Calculated properties

compound; case; theory; remark; electron affinity [eV]
ordered In₀.₅Ga₀.₅S; two-dimensional crystal, lattice fixed to that of InGaSe₂; DFT-PBE; -; 5.1
BiInSTe₂; two-dimensional crystal; HSEsol; doubtful; 4.9
InSbSeTe2; sheet; DFT (LDA); doubtful; 4.6
Sn2SiGeSe8; sheet; DFT (LDA); -; 5.7
GeSb2Se4; sheet; DFT-HSE06; doubtful; 4.8
ordered In₀.₇₅Ga₀.₂₅Se; two-dimensional crystal, +4% equibiaxial in-plane strain; revPBE+D3; doubtful; 4.3
ordered WSe₁.₅Te₀.₅; two-dimensional crystal, +2.25% in-plane uniaxial strain perpendicular to the shortest lattice vector, other dimensions fixed; DFT-PBEsol; doubtful; 4.0
hafnium disulfide; two-dimensional crystal, uniaxially strained by +2% along a shortest lattice vector, transverse dimensions unchanged; HSEsol; -; 4.9
lead chloride; two-dimensional crystal; HSE06@PBE; -; 3.9
Pt₃SSe₅; two-dimensional crystal; DFT-HSE06; doubtful; 4.4
BiSb₃Te₆; two-dimensional crystal, +2% equibiaxial in-plane strain; RPBE+D3; -; 4.3
GaTe; sheet; PBE+D4; -; 3.8
WSSe; two-dimensional crystal; DFT-PBE; doubtful; 4.1
ZnMgPI; two-dimensional crystal, uniaxially strained in-plane by +2%, normal to a shortest lattice vector; PBE+D3(BJ); doubtful; 2.2
germanium dichloride; two-dimensional crystal; DFT-r2SCAN; -; 4.2
SnTiS₄; two-dimensional crystal; DFT-r2SCAN; -; 6.4